At the r2SCAN level, FeGaTa4 (space group P4/mcc) shows a formation energy of -0.2 eV per atom. At the r2SCAN level, CLu2Mn2Si2 (space group C2/m) shows a formation energy of -0.6 eV per atom. According to r2SCAN, Cu2SSe2Sn (space group Cc) has a formation energy of -0.4 eV per atom. At the r2SCAN+U+rVV10 level, Mg2MnO6W (space group R3) shows a formation energy of -2.6 eV per atom. At the r2SCAN level, Ir3Zn (space group Imm2) shows a formation energy of -0.1 eV per atom. According to r2SCAN, OTeZn2 (space group I-42d) has a formation energy of -0.9 eV per atom. At the r2SCAN level, CaMnGe2O6 (space group C2/c) shows a formation energy of -2.2 eV per atom. According to r2SCAN, Nb36O96Sr5Zn (space group C2) has a formation energy of -2.9 eV per atom.